Computed values

crystal; space group; case; method; remark; result
CdSc2Zr; P4/mmm, no. 123; +1.5% biaxial strain in the (001) plane; PET-OMat-S (machine-learned potential); -; "strain energy 2.269 meV atom⁻¹; average in-plane normal stress (+ tensile, − compressive) 1.137 GPa"
BFe5Ge2; I4/mcm, no. 140; +3% biaxial strain in the (100) plane, other dimensions held; PET-OMat-S (machine-learned potential); -; "strain energy 16.01 meV atom⁻¹; average in-plane normal stress (+ tensile, − compressive) 7.397 GPa"
Cd2PSb3Sn2; C2, no. 5; +2.4% biaxial strain in the (001) plane, other dimensions held; PBEsol; -; "strain energy 11.05 meV atom⁻¹; average in-plane normal stress (+ tensile, − compressive) 2.301 GPa"
Ge2SeTe; P21/m, no. 11; +2.25% shear strain between [100] and [010]; rev-vdW-DF2; -; "strain energy 2.134 meV atom⁻¹; shear stress component 1.187 GPa"
Fe3MnNi3Pt; Cm, no. 8; +1.2% shear strain between [010] and [001]; MACE-MPA-0 (machine-learned potential); not the ground state; "strain energy 0.509 meV atom⁻¹; shear stress component 1.116 GPa"
Cu2FeNiZr8; P422, no. 89; +3.6% shear strain between [001] and [110]; EAM (force field); -; "strain energy 3.756 meV atom⁻¹; shear stress component 1.856 GPa"
MgPd5Al4; P4/mmm; -2% biaxial strain in the (100) plane; r2SCAN; doubtful; strain energy 5.436 meV atom⁻¹
Ba3In2O6; I4/mmm, no. 139; -1.5% uniaxial strain along [100]; PET-OMAD-S (machine-learned potential); -; "strain energy 0.788 meV atom⁻¹; σ (uniaxial, tension positive) -0.941 GPa"
willemite-II Si3N4; I-43d; +1.5% biaxial strain in the (001) plane, other dimensions held; MACE-MPA-0+D3(BJ) (machine-learned potential); -; "strain energy 7.781 meV atom⁻¹; average in-plane normal stress (+ tensile, − compressive) 8.479 GPa"
C2N2Te3; Pnma, no. 62; +3.6% biaxial strain in the (100) plane, other dimensions held; rVV10; -; "strain energy 5.853 meV atom⁻¹; average in-plane normal stress (+ tensile, − compressive) 0.902 GPa"
KLaO6SnZr; I-4, no. 82; +1% biaxial strain in the (110) plane; CHGNet 0.3.0 (machine-learned potential); -; "strain energy 2.390 meV atom⁻¹; average in-plane normal stress (+ tensile, − compressive) 2.686 GPa"
InAl3Sb2As2; R3m; -0.75% biaxial strain in the (0001) plane; PBEsol; -; "strain energy 1.153 meV atom⁻¹; average in-plane normal stress (+ tensile, − compressive) -0.905 GPa"
GeSi2Sn; P2/m, no. 10; +1% biaxial strain in the (010) plane; PBEsol; -; "strain energy 1.931 meV atom⁻¹; average in-plane normal stress (+ tensile, − compressive) 1.355 GPa"
GaIr2Ti; I4/mmm, no. 139; -2% uniaxial strain along [001]; PET-OMat-S (machine-learned potential); -; "strain energy 2.849 meV atom⁻¹; σ (uniaxial, tension positive) -3.116 GPa"
InN; P42/mnm; -0.5% biaxial strain in the (001) plane; PET-OMat-S (machine-learned potential); -; "strain energy 0.454 meV atom⁻¹; average in-plane normal stress (+ tensile, − compressive) -0.868 GPa"
BiGaSn; I4mm, no. 107; +1% biaxial strain in the (100) plane; PBEsol; doubtful; strain energy 0.905 meV atom⁻¹